DFT results

We ran HSE on Al3 Cu1 Ru1 (I4mm) (remark: doubtful: it includes the strain energy of another functional's geometry) and found that its ΔE_f is -0.54 eV/atom.

We ran LC-ωPBE on Au1 Cu1 S4 (P2/c) and found that its strong-absorption edge at α = 10 × 10⁴ cm⁻¹ is 5.587 eV, its spectral reflectance at 589 nm is 20.96 %, its optical constant n at 589 nm is 2.689, its absorption index k at 589 nm is 0.000, its optical constant n at 193 nm is 3.402 and its absorption index k at 193 nm is 2.744.